Computed values

MoP [P$\bar{6}$m2, hexagonal], Bi solute, chemical-potential range limited by precipitation of the pure elements or by vacancies forming spontaneously, without other compounds as competing phases
functional: RPBE on r2SCAN geometries
remark: the same calculation in r2SCAN missed its lab check
equilibrium activation energy for diffusion by the P vacancy mechanism, relative to its most stable site (Mo-rich limit): 3.81 eV
P-rich equilibrium activation enthalpy of diffusion via V_P, with its most stable site as the zero of energy: 5.11 eV